{"formula": "a-Si35B11C46H8 (at.%, ρ = 2.698 g/cm³)", "xc": "r²SCAN+rVV10", "remark": "a learned potential made the glass", "harmonic heat capacity at 100 K [J g⁻¹ K⁻¹]": 0.149, "harmonic heat capacity at 150 K [J g⁻¹ K⁻¹]": 0.322, "harmonic heat capacity at 200 K [J g⁻¹ K⁻¹]": 0.495, "harmonic heat capacity at 250 K [J g⁻¹ K⁻¹]": 0.653, "harmonic heat capacity at 300 K [J g⁻¹ K⁻¹]": 0.787, "harmonic heat capacity at 400 K [J g⁻¹ K⁻¹]": 0.988}
{"formula": "a-(ZnO)0.76(MgO)0.24", "xc": "r²SCAN+rVV10", "remark": "a learned potential made the glass", "harmonic heat capacity at 500 K [J g⁻¹ K⁻¹]": 0.636, "harmonic heat capacity at 600 K [J g⁻¹ K⁻¹]": 0.654}
{"formula": "Hf0.76La0.14Al0.1Ox glass", "xc": "r²SCAN+rVV10", "remark": "a learned potential made the glass", "harmonic heat capacity at 500 K [J g⁻¹ K⁻¹]": 0.341, "harmonic heat capacity at 600 K [J g⁻¹ K⁻¹]": 0.353}
{"formula": "a-(TiO2)0.795(La2O3)0.205", "xc": "r²SCAN+rVV10", "remark": "a learned potential made the glass", "harmonic heat capacity at 100 K [J g⁻¹ K⁻¹]": 0.203, "harmonic heat capacity at 150 K [J g⁻¹ K⁻¹]": 0.310, "harmonic heat capacity at 200 K [J g⁻¹ K⁻¹]": 0.391, "harmonic heat capacity at 250 K [J g⁻¹ K⁻¹]": 0.451, "harmonic heat capacity at 300 K [J g⁻¹ K⁻¹]": 0.495, "harmonic heat capacity at 400 K [J g⁻¹ K⁻¹]": 0.551}
{"formula": "amorphous Hf51Al49 oxide", "xc": "r²SCAN+rVV10", "remark": "a learned potential made the glass", "harmonic heat capacity at 500 K [J g⁻¹ K⁻¹]": 0.450, "harmonic heat capacity at 600 K [J g⁻¹ K⁻¹]": 0.469}
{"formula": "a-In12Ge31Si13Se44", "xc": "r²SCAN+rVV10", "remark": "a learned potential made the glass", "harmonic heat capacity at 100 K [J g⁻¹ K⁻¹]": 0.220, "harmonic heat capacity at 150 K [J g⁻¹ K⁻¹]": 0.265, "harmonic heat capacity at 200 K [J g⁻¹ K⁻¹]": 0.289, "harmonic heat capacity at 250 K [J g⁻¹ K⁻¹]": 0.303, "harmonic heat capacity at 300 K [J g⁻¹ K⁻¹]": 0.312, "harmonic heat capacity at 400 K [J g⁻¹ K⁻¹]": 0.321}
{"formula": "a-SiO0.396N1.07", "xc": "r²SCAN+rVV10", "remark": "a learned potential made the glass", "harmonic heat capacity at 500 K [J g⁻¹ K⁻¹]": 0.958, "harmonic heat capacity at 600 K [J g⁻¹ K⁻¹]": 1.03}
{"formula": "amorphous 29.9Al2O3–49.4ZrO2–20.8HfO2 (mol%)", "xc": "r²SCAN+rVV10", "remark": "a learned potential made the glass", "harmonic heat capacity at 500 K [J g⁻¹ K⁻¹]": 0.575, "harmonic heat capacity at 600 K [J g⁻¹ K⁻¹]": 0.598}